We ran PBEsol on rescaled r2SCAN geometries on a pair of substitutional Cu and Cl atoms on the Mo sublattice of cubic Mo (space group Im-3m, #229) (supercell with 108 lattice sites) (remark: not checked against measurements; only an order of magnitude, with no vibrational entropy) and found that its base-10 logarithm of the mass-action constant for pair formation at 100 °C (dilute solution, concentrations per host atom) is 5.3 and its base-10 logarithm of the mass-action constant for pair formation at 400 °C (dilute solution, concentrations per host atom) is 3.0.